DFT results

[r2SCAN-D4//ωB97X-D3(BJ)] dissociative electron attachment to gas-phase S(O)H2 yielding H⁻ and S(O)H (remark: not checked against measurements): thermodynamic threshold energy at 0 K = 1.62 eV
[HSE06 ΔSCF on r2SCAN+rVV10 geometries] low-cristobalite SiO2 (101) facet terminated by single silanols at 4.9/nm², C atom (in C9H22N3, which has no bond to the surface; bonded to 3 H and C; one of 4 alike) of reacted N,N'-diisopropyl-N'',N''-dimethylguanidine (turned into C9H22N3 (with H from the slab, with no bond to the surface)), coverage 0.61 per nm² (remark: its lab check passed, but had no case like this; other products may be lower): C 1s binding energy (referenced to the vacuum level of the adsorbate-free surface, calibrated to one measured line) = 290.88 eV
[ωB97M-V//ωB97X-D3(BJ)] gaseous Sn(dmamp)2, name: bis(1-dimethylamino-2-methyl-2-propoxo)tin (remark: the ion is at best metastable): proportion of Sn 5p character in the extra electron's orbital at the rearranged anion geometry = 88 %, proportion of O 2p character in the extra electron's orbital at the rearranged anion geometry = 8 %, excess-electron orbital RMS radius, rearranged anion = 2.2 Å
[PBEsol (partly with r2SCAN force constants) + T-matrix and Boltzmann transport] cubic BAs, substitutional antimony impurity at the boron site (Sb_B), charge +1, 1 unpaired electron, no free-carrier scattering, 1e20 defects/cm³ (remark: the same calculation in r2SCAN missed its lab check on dopants that give free carriers; leaves out scattering by the defect's spin or reorientation; from a small supercell, whose images affect the defect strongly): average phonon-defect scattering rate at 1.5 THz due to the mass difference only = 0.72 ns⁻¹, average phonon-defect scattering rate at 2 THz due to the mass difference only = 3.1 ns⁻¹, average phonon-defect scattering rate at 3 THz due to the mass difference only = 53 ns⁻¹, average phonon-defect scattering rate at 4 THz due to the mass difference only = 95 ns⁻¹, average phonon-defect scattering rate at 6 THz due to the mass difference only = 32 ns⁻¹, average phonon-defect scattering rate at 8 THz due to the mass difference only = 43 ns⁻¹
[r²SCAN] amorphous phase of In-Ga-Zn-O with 1:2:1 cation stoichiometry, In atom (bonded to 4 O and 1 H; to 6 O without the defect; 1.81 Å from the defect) at an O vacancy holding one H (charge -1; as H on metal; the missing O was bonded to 1 In, 1 Ga and 1 Zn; nearest metals In at 2.0 Å, Zn at 2.1 Å, Ga at 2.6 Å, Ga at 3.2 Å and Zn at 3.5 Å) (remark: not checked against measurements; a learned potential made the glass; metals trap two of the electrons, and in HSE06 such forms are almost never as stable as charge +1; includes a lasting rearrangement of the glass; without the cell's charged background, about 0.2 eV higher per unit of positive charge; with the core hole its sign may differ): ΔE_B(In 1s, initial state) with respect to the pristine-film In average = 0.10 eV, In 1s binding energy shift in the initial-state approximation, relative to the same atom without the defect = 0.17 eV
[r²SCAN] Mo (Im-3m), substitutional cadmium atom (Cd_Mo): ΔV_rel, 216-site supercell = 3.1 Å3, d_min(defect–Mo) = 2.80 Å, Bader charge of the Cd defect atom = -0.24 e
[optB88-vdW//rev-vdW-DF2] reaction MoCp2* + H* → Mo(Cp)* + CpH* on Si-terminated tetragonal MoSi2(112) (remark: this method puts whole depositions too far uphill): energy change of the surface reaction, each species adsorbed on its own = -2.06 eV
[r²SCAN] a-InGaZnO4 (cooling rate 3 K/ps), Ga atom (bonded to 5 O; to 4 O without the defect; 3.71 Å from the defect) at an O vacancy holding two H (charge 0; as two H on metals; the missing O was bonded to 2 In and 1 Zn; nearest metals In at 2.0 Å, In at 2.1 Å, Zn at 2.2 Å, Ga at 2.9 Å and Zn at 3.3 Å) (remark: not checked against measurements; a learned potential made the glass; with the core hole its sign may differ): ΔE_B(Ga 1s, initial state) with respect to the pristine-film Ga average = -0.28 eV, Ga 1s binding energy shift in the initial-state approximation, relative to the same atom without the defect = -0.13 eV